Computed values

vdW-DF-C09 predicts that tetragonal Na2BaP2 (I4/mmm) has a formation energy of -0.7 eV per atom.
PET-MAD-S 1.6 (machine-learned potential) gives SrLaGe4 (I-4m2) a formation energy of -0.6 eV per atom.
DFT (PBEsol) gives Nb2Mo2V3CrC4 (I4mm) a formation energy of -0.3 eV per atom.
AM05 predicts that monoclinic ordered Zr0.25Ti0.75Se2 (Cm) (remark: doubtful: it includes the strain energy of another functional's geometry) has a formation energy of -1.1 eV per atom.
MACE-MPA-0 (machine-learned potential) gives tetragonal SrNiSnGe2 (I4mm) a formation energy of -0.4 eV per atom.
HSE06 hybrid DFT predicts that cubic LiCa4P3N6 (Im-3m) has a formation energy of -0.4 eV per atom.
r2SCAN+SOC gives monoclinic BaCaIn2AsP (C2/m) (remark: doubtful: it includes the strain energy of another functional's geometry) a formation energy of -0.8 eV per atom.
DFT (PBEsol) gives Cd3SeTe2 (Immm) a formation energy of -0.3 eV per atom.
HSE06 hybrid DFT predicts that hexagonal Ca3Mg3Zn2 (P-62m) (remark: doubtful: it includes the strain energy of another functional's geometry) has a formation energy of -0.1 eV per atom.
PET-OMat-S (machine-learned potential) gives hexagonal CaNiCuSi (P63mc) a formation energy of -0.4 eV per atom.
r2SCAN meta-GGA gives orthorhombic BaRhO2 (Cmcm) a formation energy of -1.9 eV per atom.
SCAN gives monoclinic Mg3Zn3Te5Se (Cm) (remark: doubtful: it includes the strain energy of another functional's geometry) a formation energy of -0.7 eV per atom.
rev-vdW-DF2 predicts that rhombohedral YGaN2 (R3m) (remark: doubtful: it includes the strain energy of another functional's geometry) has a formation energy of -1.0 eV per atom.
PET-OMAD-S (machine-learned potential) predicts that rhombohedral Sn3Ge4 (R-3m) has a formation energy of 0.0 eV per atom.
DFT-LDA predicts that monoclinic CaZn2PI3 (Pm) has a formation energy of -1.0 eV per atom.
PET-OMat-S (machine-learned potential) predicts that tetragonal ZrTiAu (I4mm) has a formation energy of -0.4 eV per atom.
MACE-MPA-0 (machine-learned potential) predicts that hexagonal NaBeN (P63/mmc) has a formation energy of -0.5 eV per atom.
r2SCAN+SOC predicts that Sc2ZrGa (P4/mmm) has a formation energy of -0.4 eV per atom.
r2SCAN meta-GGA gives tetragonal WPd3Cu2 (P4/mmm) a formation energy of -0.1 eV per atom.
BEEF-vdW gives monoclinic B5N2P2As (Cm) a formation energy of -0.2 eV per atom.
r2SCAN+D3(BJ)-ATM predicts that monoclinic VW2CN2 (C2) has a formation energy of -0.7 eV per atom.
RPA@r2SCAN predicts that rhombohedral lithium azide (R-3m) has a formation energy of 0.0 eV per atom. In experiments on LiN3 (C2/m), the formation enthalpy is 10.8 kJ/mol (298 K).
r2SCAN+D3(BJ) predicts that orthorhombic ordered SnS1.5Te0.5 (Pmn21) has a formation energy of -0.4 eV per atom.
HSE06 hybrid DFT predicts that NbW5V2 (I4/mmm) has a formation energy of -0.1 eV per atom.